Simulation summary

* YZnGa2 (P4/mmm), neutral vacancy on the zinc sublattice (V_{Zn}), 32-atom supercell: v2-sregTM N(E) within ~0.4 eV of E_F 0.389 states/eV per atom
* Hf2NbVN4 (010) (Cm), film 7.8 angstroms in thickness: PBEsol work function φ 3.67 eV
* Ta4Ga2C (100) (Pbam), film 3.6 angstroms in thickness: GAM work function φ 4.02 eV
* Ti2Pd2InBi (110) (I-42d), film 6.6 angstroms in thickness: r2SCAN specific surface energy 1.51 J m-2